Calculated properties

- InGa4P2Bi3 (space group R3m): GGA-PBE D(E) averaged from about 0.2 eV below to about 0.2 eV above E_F 0.109 states/eV per atom
- ZrCrN2 (space group P4/mmm): GGA-PBEsol D(E) averaged from about 0.2 eV below to about 0.2 eV above E_F 0.352 states/eV per atom, average electron speed at the Fermi level 5.803 10⁵ m/s, spin polarisation near the Fermi level 16.22 %, VRH shear modulus G 155.2 GPa, Young's modulus E in the Hill approximation 384.5 GPa, elastic stiffness constant C11 470.6 GPa
- Zr2Ti3 (space group R-3m): PW91 D(E) averaged from about 0.2 eV below to about 0.2 eV above E_F 1.863 states/eV per atom
- PtGe2 (space group Pnnm): GGA-PBEsol D(E) averaged from about 0.2 eV below to about 0.2 eV above E_F 0.367 states/eV per atom